Computed values

HSE06 on r2SCAN geometries (VASP) predicts that P on Si's site at the double Shockley stacking fault (6,2) on (0001) in SiC (P63mc) (4H polytype, Zhdanov numbers counted towards the Si face, charge +1) (remark: not checked against measurements; uncertain by about 0.01 eV from the potential step across the fault) has an energy change on moving the guest from a bulk cubic site on its lower-energy side of the polar fault to the site nearest the fault plane (negative if bound) of 0.098 eV and an energy change on moving the guest from a bulk cubic site on its lower-energy side of the polar fault to the lowest-energy site near the fault (negative if bound) of 0.032 eV.

HSE06 on r2SCAN geometries gives the Cu interstitial at the (10-10) IDB* inversion domain boundary in zinc(II) oxide (No. 186) (q = +1) (remark: not checked against measurements) a segregation energy for the most stable site in the planar fault, with negative values meaning binding of -0.906 eV.

HSE06 on r2SCAN geometries gives carbon replacing aluminum at the prismatic stacking fault on the (11-20) plane in aluminum nitride (No. 186) (1/2[1-101] translation, in the +1 charge state) (remark: not checked against measurements) a segregation energy at the site closest to the fault plane (negative = bound) of -0.235 eV and an E_seg at the most stable site near the fault, negative for binding of -0.432 eV.

PBEsol on r2SCAN geometries predicts that Fe on Ir's site at the intrinsic stacking fault on (111) in Ir (Fm-3m) (remark: not checked against measurements) has a segregation energy at the site closest to the fault plane (negative = bound) of -0.233 eV.